crystal; case; theory; remark; result
ClF3 adsorbed on β-Si3N4(0001) with 6.0 NH2 and 6.0 NH per nm²; coverage 0.67 per nm², intact; r²SCAN+rVV10; at best metastable, as a reacted form is lower in r2SCAN+rVV10; "net Bader charge on the adsorbate -0.51 e; vacuum level shift on adsorption 1.21 eV"
decomposition of adsorbed SiH3F to adsorbed SiH2F and adsorbed H on the silicon-terminated (10-11) face of hexagonal MoSi2; -; harmonic transition-state theory on RPBE//rev-vdW-DF2; "the saddle is mainly another motion than the bond's breaking; the reactant is unbound in this method, so this means little"; "log10 of the forward rate constant in s⁻¹ (200 °C) 8.4; log10 of the forward rate constant in s⁻¹ (300 °C) 9.0; log10 of the forward rate constant in s⁻¹ (400 °C) 9.4"
•Si≡Si3 defect near the HfSiO4/Si(001) interface; 0.5 Å into the Si from interface 2, the lower (001) face of Si against HfSiO4, total charge 0, reaction: Si• + H2 → Si-H + H; r²SCAN; "one path at one site in one model; the released atom ends up bonded, not free; an end point may not be fully relaxed; more than one step, with one saddle converged; the path dips below its end; only H's modes are counted; the same calculation in HSE06 missed its lab check"; "zero-point correction to the forward barrier (with hydrogen) -0.145 eV; zero-point correction to the forward barrier (with deuterium) -0.103 eV; zero-point correction to the reverse barrier (with hydrogen) -0.209 eV; zero-point correction to the reverse barrier (with deuterium) -0.148 eV; zero-point correction to the reaction energy (with hydrogen) 0.064 eV; zero-point correction to the reaction energy (with deuterium) 0.045 eV"
amorphous InGaZnO4 of low density (4.75 g/cm³); "Ga atom (bonded to 4 O; 3.70 Å from the defect) at interstitial H (charge -1; as H on metal; nearest metals Ga at 1.7 Å, Zn at 1.8 Å, Ga at 3.1 Å, In at 3.4 Å and In at 3.5 Å)"; HSE06 on r²SCAN geometries; "such values missed their lab check; a learned potential made the glass; usually not the lowest form at this charge"; quadrupole coupling C_Q of ⁷¹Ga -16.9 MHz
an adatom of Bi on free-standing monolayer h-BN; -; HSE06; "lacks dispersion, which matters here; such sites, shapes and spins missed their lab check"; "distance from the Bi atom to its nearest neighbour, B (charge 0) 4.36 Å; Bader charge of the Bi atom (charge 0) 0.02 e"
atomic H adsorbed on Ru(0001) precovered with 2.9 tmm per nm²; 1.02 nm² cell, tmm: trimethylenemethane; rev-vdW-DF2; -; "net Bader charge on the adsorbate -0.25 e; work function change on adsorption 0.04 eV; highest harmonic wavenumber of the adsorbate 1153 cm-1"
MoS2 (monolayer); one impact of a neutral 25 eV H atom, incident along the normal, aimed at a point 0.1 Å from the highest Mo atom, on a line that passes 1.77 Å from S at the top and 1.80 Å from S at the top, slab at 0 K, depths below the host's highest atom, negative above it; r²SCAN molecular dynamics; one trajectory, not a mean; "depth of the projectile (at 0.1 fs) -2.41 Å; depth of the projectile (at 1 fs) -1.78 Å; depth of the projectile (at 2 fs) -1.15 Å; depth of the projectile (at 2.9 fs) -0.52 Å; depth of the projectile (at 3.8 fs) 0.11 Å; depth of the projectile (at 5 fs) 0.76 Å"
the reaction CH3C* → CH3* + C* on Al-terminated Al3Ti(110); -; r²SCAN+rVV10//rev-vdW-DF2; the same calculation in rev-vdW-DF2 missed its lab check; activation barrier from the adsorbed reactant 1.83 eV